DFT results

r2SCAN gives TiTaCo2Al4 (Pmm2) (+1.5% biaxial strain in the (010) plane) a maximum distance from Al to its first-shell neighbors of 3.010 Å and an εzz (z normal to the (010) plane) of -1.174 %.